Formula  System  Method  Remark  Marcus capture barrier (hole capture at charge -1) [eV]
hexagonal La$_2$O$_3$  point defect Sn$_\text{La}$, net spin 1 μB at charge 0 and 0 μB at charge -1  r2SCAN  one charge is never the lowest (negative U); the host also self-traps holes; such barriers missed their lab check, and real ones can be far lower  0.17